Computed values

Compound & Method & Formation energy per atom [eV atom⁻¹] \\
\hline
filled skutterudite CeRu4P12 & HSE06+D3 & -0.96 \\